DFT results

Calculations on Ga-site Al with added F close to the a-HfO2/a-InGaZnO4 interface (z = 6.4 Å into amorphous InGaZnO4, with z = 0 at interface 1) with HSE06 hybrid DFT (remark: one site in one model; not checked against measurements) yield a fluorine binding energy with respect to interstitial F 5.0 Å into amorphous InGaZnO4 (positive = bound), Fermi level at the valence-band maximum of amorphous InGaZnO4 of 0.25 eV, a F binding energy relative to interstitial F 5.0 Å into a-InGaZnO4, positive if bound, E_F at midgap of a-InGaZnO4 of 0.25 eV and a binding energy (positive if bound) relative to interstitial F 5.0 Å into the amorphous InGaZnO4, Fermi level at the CBM of amorphous InGaZnO4 of 0.25 eV.